First-principles data

Compound; Symmetry; System; Theory; Result
ordered YSn0.5Ge0.5; No. 12; SL with (m, n) = (4, 4); HISS; D(E) averaged from about 0.4 eV below to about 0.4 eV above EF 0.399 states/eV per atom
LaTiGe; No. 129; -; r2SCAN+SOC; "D(E) averaged from about 0.4 eV below to about 0.4 eV above EF 0.947 states/eV per atom; maximum atom-resolved spin moment 0.738 μ_B; maximum on-site orbital magnetic moment (absolute value) 0.013 μ_B"
NiPtZn6; No. 123; SL with (m, n) = (1, 1); optB88-vdW; D(E) averaged from about 0.4 eV below to about 0.4 eV above EF 0.277 states/eV per atom
HfAuGeSi; No. 129; -; revTPSS; D(E) averaged from about 0.4 eV below to about 0.4 eV above EF 0.397 states/eV per atom
PbSeS; No. 127; SL with (m, n) = (1, 1); vdW-DF2; D(E) averaged from about 0.4 eV below to about 0.4 eV above EF 0.057 states/eV per atom
NbPtSe3Te; No. 156; -; HSE06+D3(BJ); D(E) averaged from about 0.4 eV below to about 0.4 eV above EF 0.288 states/eV per atom
rock-salt InSe; Fm-3m; -; DFT (r2SCAN); D(E) averaged from about 0.4 eV below to about 0.4 eV above EF 0.434 states/eV per atom
Hf4Os2Al3In3; No. 187; SL with (m, n) = (1, 1); optB88-vdW; D(E) averaged from about 0.4 eV below to about 0.4 eV above EF 0.666 states/eV per atom
Cr2Mn3In; No. 123; -; hybrid DFT (HSE06); D(E) averaged from about 0.4 eV below to about 0.4 eV above EF 0.310 states/eV per atom
CaCu2Sn2; No. 12; -; DFT (LDA); D(E) averaged from about 0.4 eV below to about 0.4 eV above EF 0.369 states/eV per atom
cubic Laves phase NbCo2; -; -; WC; D(E) averaged from about 0.4 eV below to about 0.4 eV above EF 1.536 states/eV per atom
Ir2Co3Ni3; No. 31; SL with (m, n) = (2, 2); hybrid DFT (HSE06); "D(E) averaged from about 0.4 eV below to about 0.4 eV above EF 0.308 states/eV per atom; near-EF spin polarization -9.66 %; maximum atom-resolved spin moment 2.227 μ_B"
MgIrZn; No. 38; -; DFT (LDA); D(E) averaged from about 0.4 eV below to about 0.4 eV above EF 0.284 states/eV per atom
TiPdNiAl; No. 216; -; DFT (r2SCAN); D(E) averaged from about 0.4 eV below to about 0.4 eV above EF 0.730 states/eV per atom
MgAgAs-type YbPdSb; -; -; MGGAC; D(E) averaged from about 0.4 eV below to about 0.4 eV above EF 0.696 states/eV per atom
NbW2Al; No. 123; -; DFT (PBEsol); "D(E) averaged from about 0.4 eV below to about 0.4 eV above EF 0.749 states/eV per atom; shear modulus (VRH average) 76.27 GPa; polycrystalline Young's modulus (Hill) 205.7 GPa; second-order elastic constant C11 357.3 GPa; second-order elastic constant C12 129.1 GPa; second-order elastic constant C13 204.2 GPa"
Au3GaTe2Se2; No. 42; SL with (m, n) = (1, 1); WC; D(E) averaged from about 0.4 eV below to about 0.4 eV above EF 0.474 states/eV per atom
Ca2Rh2SiGeN2; No. 99; SL with (m, n) = (1, 1); HLE17; D(E) averaged from about 0.4 eV below to about 0.4 eV above EF 0.207 states/eV per atom
Ti2WAl2Ga; No. 12; -; DFT (r2SCAN); D(E) averaged from about 0.4 eV below to about 0.4 eV above EF 0.623 states/eV per atom
Nb4FeCu; No. 125; SL with (m, n) = (1, 1); LAK; D(E) averaged from about 0.4 eV below to about 0.4 eV above EF 0.950 states/eV per atom
Y3Sc3Zn2N2; R-3m; 2 + 2 superlattice; DFT (PBEsol); D(E) averaged from about 0.4 eV below to about 0.4 eV above EF 0.771 states/eV per atom
Ru2Co2Cu2AlGa; P4mm; 1 + 1 superlattice; PBEsol+SOC; "D(E) averaged from about 0.4 eV below to about 0.4 eV above EF 1.102 states/eV per atom; maximum atom-resolved spin moment 1.046 μ_B; maximum on-site orbital magnetic moment (absolute value) 0.066 μ_B"
Zr4Pt4SiGe3; No. 6; -; BEEF-vdW; D(E) averaged from about 0.4 eV below to about 0.4 eV above EF 0.300 states/eV per atom
ordered Ta0.25Nb0.75Co; No. 107; -; DFT (LDA); D(E) averaged from about 0.4 eV below to about 0.4 eV above EF 1.165 states/eV per atom